Computed values

crystal	symmetry	functional	remark	alloy formation enthalpy from the Cm parent compounds Zn4Se3Te and Mg4Se3Te [meV atom⁻¹]
Zn2Mg2Se3Te	Cm	LAK	doubtful: it includes the strain energy of another functional's geometry	33.01